First-principles data

Formula & Space group & Theory & Result \\
\hline
BaCuP$_{2}$O$_{7}$ & P$\bar{1}$ & DFT (r2SCAN) & calculated band gap 1.83 eV \\
ordered Ba$_{0.5}$Ca$_{0.5}$Ga$_{2}$ & Immm & DFT (r2SCAN) & interband ε2 (0.5 eV) 28; interband ε2 (0.75 eV) 21; interband ε2 (1 eV) 19; interband ε2 (1.25 eV) 19; interband ε2 (1.5 eV) 20; interband ε2 (2 eV) 9.8 \\